Simulation summary

- ZrSiO4 in I41/amd, Al on Si's site next to a vacancy of O, charge +1, atom: Al with 4 O at 1.71 to 1.97 Å, part of the defect: HSE06 ΔSCF on r2SCAN geometries (remark: such values missed their lab check, which had only other elements) core-level Al 2p binding-energy shift (relative to Al on Si's site at charge -1) 1.39 eV
- Al2O3 on InGa3Zn2O8 (both amorphous), Al atom (bonded to 3 O at 1.74 to 1.77 Å and 1 N at 1.81 Å; bonded to the added N; 0.3 Å into the amorphous InGa3Zn2O8 from the interface) at an O vacancy with added NH (charge 0; 0.6 Å into the amorphous Al2O3 from the interface) in a stack: HSE06 ΔSCF (remark: atoms' shifts narrowly missed their lab check; one small model of the interface; includes a wider rearrangement of the stack; the frozen core made Al's shifts 12% off in test molecules; includes this model's interface dipole) core-level Al 2p binding-energy shift (relative to the mean line inside the amorphous Al2O3 without the defect) -0.74 eV
- Al2O3/GaN(0001) stack, Al atom (bonded to 4 O at 1.76 to 1.81 Å; 2.3 Å from the defect's centre; 4.7 Å into the amorphous Al2O3 from the interface at the Ga face (0001) of GaN) at interstitial H (charge +1; 2.6 Å into the amorphous Al2O3 from the interface at the Ga face (0001) of GaN) in a stack: HSE06 ΔSCF (remark: atoms' shifts narrowly missed their lab check; one small model of the interface; the glass has partly ordered; the frozen core made Al's shifts 12% off in test molecules) core-level Al 2p binding-energy shift (relative to the mean line inside the amorphous Al2O3 without the defect) 0.69 eV
- hafnium(IV) silicate in I41/amd, no. 141, complex of substitutional aluminum on the silicon site and a hydrogen interstitial defect (Al_Si–H_i), charge 0, atom: Al with 4 O at 1.70 to 1.80 Å, part of the defect: r2SCAN ΔSCF (remark: such values missed their lab check, which had only other elements) core-level Al 2p binding-energy shift (relative to Al on Si's site at charge -1) 0.85 eV, initial-state part of the Al 2p shift (relative to Al on Si's site at charge -1) 0.81 eV, final-state (screening) part of the Al 2p shift (relative to Al on Si's site at charge -1) 0.04 eV
- Ti3AlC(001)/a-HfO2/Ti3AlC(001) MIM structure, Al atom (bonded to 1 C at 2.17 Å, 5 Ti at 2.90 to 3.06 Å and 1 Hf at 3.33 Å; bonded to the added C; in the electrode's outer plane) at C on O's site (0.4 Å outside the electrode's outer plane) in a stack: PBEsol ΔSCF on r2SCAN geometries (remark: atoms' shifts narrowly missed their lab check; one small model of the interface; includes a wider rearrangement of the stack; atoms move off their sites; the stack's own moments are left out; the frozen core made Al's shifts 12% off in test molecules) core-level Al 2p binding-energy shift (relative to the mean line inside the electrode without the defect) 0.48 eV, initial-state part of the Al 2p shift (relative to the mean line inside the electrode without the defect) 0.57 eV, final-state (screening) part of the Al 2p shift (relative to the mean line inside the electrode without the defect) -0.09 eV
- α-aluminum(III) oxide, complex of substitutional germanium on the aluminum site and substitutional hafnium on the aluminum site (Ge_Al–Hf_Al), charge -2, atom: Al with 3 O at 1.79 Å, 2.5 Å from the defect: HSE06 ΔSCF on r2SCAN geometries (remark: such values missed their lab check, which had only other elements) core-level Al 2p binding-energy shift (relative to the perfect crystal) -1.29 eV
- Al2O3 on In3GaZn2O8 (both amorphous), Al atom (bonded to 5 O at 1.85 to 1.91 Å; 2.4 Å from the defect's centre; 0.7 Å into the amorphous Al2O3 from the interface) at an O vacancy (charge +2; 0.4 Å into the amorphous Al2O3 from the interface) in a stack: r2SCAN ΔSCF on HSE06 geometries (remark: atoms' shifts narrowly missed their lab check; one small model of the interface; includes a wider rearrangement of the stack; the frozen core made Al's shifts 12% off in test molecules) core-level Al 2p binding-energy shift (relative to the mean line inside the amorphous Al2O3 without the defect) 0.92 eV
- Al2O3 on SiO2 (both amorphous), Al atom (bonded to 4 O at 1.71 to 1.83 Å; 3.0 Å from the defect's centre; 5.4 Å into the amorphous Al2O3 from the interface) at an O vacancy (charge 0; 5.2 Å into the amorphous Al2O3 from the interface) in a stack: HSE06 ΔSCF (remark: atoms' shifts narrowly missed their lab check; one small model of the interface; the frozen core made Al's shifts 12% off in test molecules) core-level Al 2p binding-energy shift (relative to the mean line inside the amorphous Al2O3 without the defect) 0.33 eV
- (001)Si/Al2O3 structure, Al atom (bonded to 4 O at 1.72 to 1.95 Å; 3.6 Å from the defect's centre; 3.0 Å into the amorphous Al2O3 from the interface) at a Si dangling bond (backed by two Si and one O) (charge +1; 0.1 Å into the Si from the interface) in a stack: r2SCAN ΔSCF on HSE06 geometries (remark: atoms' shifts narrowly missed their lab check; one small model of the interface; the frozen core made Al's shifts 12% off in test molecules) core-level Al 2p binding-energy shift (relative to the same atom without the defect) 1.54 eV
- a-Al2O3/bixbyite In2O3(001), Al atom (bonded to 3 O at 1.74 to 1.81 Å and 1 Al at 2.69 Å; 1.5 Å from the defect's centre; 0.9 Å into the amorphous Al2O3 from the interface) at an O vacancy (charge 0; 1.9 Å into the amorphous Al2O3 from the interface) in a stack: PBEsol ΔSCF on HSE06 geometries (remark: atoms' shifts narrowly missed their lab check; one small model of the interface; the frozen core made Al's shifts 12% off in test molecules) core-level Al 2p binding-energy shift (relative to the same atom without the defect) -0.72 eV, initial-state part of the Al 2p shift (relative to the same atom without the defect) 0.00 eV, final-state (screening) part of the Al 2p shift (relative to the same atom without the defect) -0.72 eV
- Al2O3 on InGaZnO4 (both amorphous), Al atom (bonded to 5 O at 1.78 to 1.93 Å; 4.7 Å from the defect's centre; 1.1 Å into the amorphous Al2O3 from the interface) at an O vacancy with added N (charge +5; 1.9 Å into the amorphous InGaZnO4 from the interface) in a stack: HSE06 ΔSCF (remark: atoms' shifts narrowly missed their lab check; one small model of the interface; includes a wider rearrangement of the stack; an unsure alignment; atoms move off their sites; the passivant doesn't stay bonded at the defect; the frozen core made Al's shifts 12% off in test molecules) core-level Al 2p binding-energy shift (relative to the same atom without the defect) 0.97 eV
- zinc-blende aluminium arsenide in F-43m, no. 216, substitutional beryllium on the aluminum site (Be_Al), charge -1, atom: Al with 4 As at 2.45 to 2.48 Å, 4.0 Å from the defect: PBEsol ΔSCF on r2SCAN geometries (remark: such values missed their lab check, which had only other elements; one k-point can split like atoms by about 0.3 eV) core-level Al 2p binding-energy shift (relative to the perfect crystal) -0.33 eV
- wurtzite aluminium nitride in P63mc, no. 186, complex of substitutional calcium on the aluminum site and a vacancy on the nitrogen sublattice (Ca_Al–V_N), charge 0, atom: Al with 3 N at 1.85 to 1.90 Å, 1.9 Å from the defect: PBEsol ΔSCF on r2SCAN geometries (remark: such values missed their lab check, which had only other elements) core-level Al 2p binding-energy shift (relative to the perfect crystal) 0.13 eV
- Al2O3 on In0.5Ga0.5As(001) with As termination, Al atom (bonded to 2 O at 1.70 to 1.85 Å and 2 As at 2.43 to 2.52 Å; 2.1 Å from the defect's centre; 0.9 Å into the amorphous Al2O3 from the interface) at an O vacancy (charge 0; 1.0 Å into the amorphous Al2O3 from the interface) in a stack: r2SCAN ΔSCF on HSE06 geometries (remark: atoms' shifts narrowly missed their lab check; one small model of the interface; the alloy is an ordered stand-in; includes a wider rearrangement of the stack; the frozen core made Al's shifts 12% off in test molecules) core-level Al 2p binding-energy shift (relative to the mean line inside the amorphous Al2O3 without the defect) -1.70 eV
- Si3N4/Al0.25Ga0.75N (polar faces), Al atom (bonded to 4 N at 1.80 to 1.95 Å; 3.7 Å from the defect's centre; 1.4 Å into the Al0.25Ga0.75N from the interface at the N face (000-1) of Al0.25Ga0.75N) at interstitial H (charge -1; 4.6 Å into the Al0.25Ga0.75N from the interface at the N face (000-1) of Al0.25Ga0.75N) in a stack: PBEsol ΔSCF on HSE06 geometries (remark: atoms' shifts narrowly missed their lab check; one small model of the interface; the frozen core made Al's shifts 12% off in test molecules) core-level Al 2p binding-energy shift (relative to the mean line inside the Al0.25Ga0.75N without the defect) -0.56 eV, initial-state part of the Al 2p shift (relative to the mean line inside the Al0.25Ga0.75N without the defect) -0.61 eV, final-state (screening) part of the Al 2p shift (relative to the mean line inside the Al0.25Ga0.75N without the defect) 0.05 eV
- bixbyite yttrium sesquioxide, complex of substitutional aluminum on the yttrium site and a vacancy on the oxygen sublattice (Al_Y–V_O), charge 0, on the Y site with 6 O at 2.25 to 2.33 Å, atom: Al with 3 O at 1.84 to 1.89 Å, part of the defect: PBEsol ΔSCF on r2SCAN geometries (remark: such values missed their lab check, which had only other elements) core-level Al 2p binding-energy shift (relative to Al on Y's site at charge 0) -0.90 eV
- amorphous Al2O3 layer on beta-Ga2O3(-201), Al atom (bonded to 4 O at 1.75 to 1.83 Å; 2.4 Å from the defect's centre; 2.3 Å into the amorphous Al2O3 from the interface) at an O vacancy with added 2 H (charge +2; 0.6 Å into the amorphous Al2O3 from the interface) in a stack: HSE06 ΔSCF (remark: atoms' shifts narrowly missed their lab check; one small model of the interface; the glass has partly ordered; atoms move off their sites; the frozen core made Al's shifts 12% off in test molecules) core-level Al 2p binding-energy shift (relative to the same atom without the defect) 1.34 eV
- Al2O3 on InGaZn4O7 (both amorphous), Al atom (bonded to 3 O at 1.77 to 1.79 Å and 1 N at 1.78 Å; bonded to the added N; 5.1 Å into the amorphous Al2O3 from the interface) at an O vacancy with added N (charge -1; 5.3 Å into the amorphous Al2O3 from the interface) in a stack: PBEsol ΔSCF on HSE06 geometries (remark: atoms' shifts narrowly missed their lab check; one small model of the interface; the frozen core made Al's shifts 12% off in test molecules) core-level Al 2p binding-energy shift (relative to the mean line inside the amorphous Al2O3 without the defect) -0.99 eV, initial-state part of the Al 2p shift (relative to the mean line inside the amorphous Al2O3 without the defect) -0.91 eV, final-state (screening) part of the Al 2p shift (relative to the mean line inside the amorphous Al2O3 without the defect) -0.08 eV
- alpha-gallium mononitride, complex of substitutional aluminum on the gallium site and substitutional magnesium on the gallium site (Al_Ga–Mg_Ga), charge -1, atom: Al with 4 N at 1.85 to 1.91 Å, part of the defect: HSE06 ΔSCF on r2SCAN geometries (remark: such values missed their lab check, which had only other elements) core-level Al 2p binding-energy shift (relative to Al on Ga's site at charge 0) -0.54 eV
- hexagonal boron nitride, complex of substitutional aluminum on the boron site and substitutional carbon on the boron site (Al_B–C_B), at the measured lattice, charge -1, atom: Al with 3 N at 1.81 to 1.87 Å and 1 B at 2.18 Å, part of the defect: r2SCAN ΔSCF (remark: such values missed their lab check, which had only other elements) core-level Al 2p binding-energy shift (relative to Al on B's site at charge 0) -2.08 eV, initial-state part of the Al 2p shift (relative to Al on B's site at charge 0) -1.68 eV, final-state (screening) part of the Al 2p shift (relative to Al on B's site at charge 0) -0.40 eV
- pseudomorphic Al0.25Ga0.75N on GaN(0001), Al atom (bonded to 4 N at 1.89 to 1.91 Å; 3.9 Å from the defect's centre; 1.6 Å into the Al0.25Ga0.75N from the interface at the Ga face (0001) of GaN) at interstitial H (charge +1; 0.2 Å into the Al0.25Ga0.75N from the interface at the Ga face (0001) of GaN) in a stack: PBEsol ΔSCF on HSE06 geometries (remark: atoms' shifts narrowly missed their lab check; one small model of the interface; the alloy is an ordered stand-in; the frozen core made Al's shifts 12% off in test molecules) core-level Al 2p binding-energy shift (relative to the mean line inside the Al0.25Ga0.75N without the defect) 0.30 eV, initial-state part of the Al 2p shift (relative to the mean line inside the Al0.25Ga0.75N without the defect) 0.30 eV, final-state (screening) part of the Al 2p shift (relative to the mean line inside the Al0.25Ga0.75N without the defect) 0.00 eV
- HfO2 on Al2O3 (both amorphous), Al atom (bonded to 4 O at 1.70 to 1.84 Å; 2.6 Å from the defect's centre; 4.4 Å into the amorphous Al2O3 from the interface) at an O vacancy (charge +2; 5.1 Å into the amorphous Al2O3 from the interface) in a stack: r2SCAN ΔSCF on HSE06 geometries (remark: atoms' shifts narrowly missed their lab check; one small model of the interface; includes a wider rearrangement of the stack; the frozen core made Al's shifts 12% off in test molecules) core-level Al 2p binding-energy shift (relative to the mean line inside the amorphous Al2O3 without the defect) 1.36 eV